Computed values

[GGA-PBEsol] Y4ScAs5 in I4/m, (100) surface, 9.0 Å film: electron work function = 4.06 eV
[DFT-LDA] TiZn6 in R-3m, No. 166, (0001) facet, film 6.9 angstroms in thickness: electron work function = 3.07 eV
[HSE06 hybrid DFT] L12 TiIr3 in Pm-3m, No. 221, (311) facet, film 6.9 angstroms in thickness: electron work function = 4.53 eV
[HSE06 hybrid DFT] CaNiGa2 in Cmcm, No. 63, (110) facet, film 11.2 angstroms in thickness: electron work function = 4.46 eV
[r2SCAN meta-GGA] Nb2W2Mo3 in C2/m, No. 12, (001) facet, film 7.0 angstroms in thickness: electron work function = 3.81 eV
[HSEsol] Ba5Mg4Ga, film, in (110) orientation,, roughly 9 Å in thickness, a {110} face of the cubic parent, outermost gallium substituted with germanium: electron work function = 2.55 eV
[HSE06 hybrid DFT] Mg4Ir2GeSi in P-6m2, No. 187, (11-20) facet, film 8.4 angstroms in thickness: electron work function = 4.21 eV
[GGA-PBEsol] YNiIn in P-62m, (10-10) surface, 6.4 Å film: electron work function = 3.09 eV
[GGA-PBEsol] L12 titanium trialuminide in Pm-3m, No. 221, (111) facet, film 6.8 angstroms in thickness: electron work function = 4.59 eV
[GGA-PBEsol] BaInGe in P3m1, No. 156, (11-20) facet, film 11.4 angstroms in thickness: electron work function = 3.57 eV
[HSE06 hybrid DFT] Sr3Au2Sn in P4/mmm, (101) surface, 10.8 Å film: electron work function = 3.06 eV
[optB88-vdW] Ta5Pd in Cmmm, No. 65, (010) facet, film 20.2 angstroms in thickness: electron work function = 4.32 eV
[HSE06 hybrid DFT] MgV4AlC2 in P-6m2, No. 187, (11-20) facet, film 4.4 angstroms in thickness: electron work function = 3.81 eV
[PBEsol+D3(BJ)-ATM] TaPt2, (001) film, about 8 Å thick ({11-20} on the underlying hexagonal axes), with Al for the outermost Ta: electron work function = 4.63 eV
[WC] Au5Cu in P-62m, No. 189, (10-10) facet, film 12.7 angstroms in thickness: electron work function = 5.04 eV
[GGA-PBEsol] Lu2Au2In in P4/mbm, No. 127, (100) facet, film 11.6 angstroms in thickness: electron work function = 3.71 eV
[HISS] YRh2GaSi in P4/nmm, No. 129, (100) facet, film 6.1 angstroms in thickness: electron work function = 4.13 eV
[HSE06 hybrid DFT] TiWN in I4_1md, No. 109, (110) facet, film 4.5 angstroms in thickness: electron work function = 3.67 eV
[HSE06 hybrid DFT] Zr2ZnAl, film, in (010) orientation,, slab thickness of about 8 Å, indexed in the ordered cell, Al atoms nearest the surface replaced with Mg: electron work function = 3.28 eV
[rMS-RPBEl] AuAl in P4/nmm, No. 129, (110) facet, film 10.0 angstroms in thickness: electron work function = 4.42 eV
[r2SCAN meta-GGA] La3Pt2In3 in P-62m, No. 189, (10-10) facet, film 6.7 angstroms in thickness: electron work function = 2.91 eV
[HSE06 hybrid DFT] Ta6Co7 μ phase, (10-11) facet, film 8.2 angstroms in thickness: electron work function = 4.11 eV
[r2SCAN meta-GGA] Rh7Al3 in C2/m, No. 12, (100) facet, film 12.8 angstroms in thickness: electron work function = 4.71 eV
[HSE06 hybrid DFT] Y2TeS in R3m, No. 160, (11-20) facet, film 9.9 angstroms in thickness: electron work function = 3.17 eV